DFT results

formula	symmetry	system	functional	result
tetragonal AuNiPt<sub>4</sub>	P4/mmm	-	DFT-PBEsol	average volume per atom 14.6 Å3/atom
orthorhombic Ru<sub>6</sub>NbHf<sub>5</sub>	Immm	neutral Ru vacancy defect (v<sub>Ru</sub>) (next to 6 Hf and 2 Nb), 24-atom cell	DFT-r2SCAN	electronic density of states near the Fermi level (within about 0.4 eV) 0.309 states/eV per atom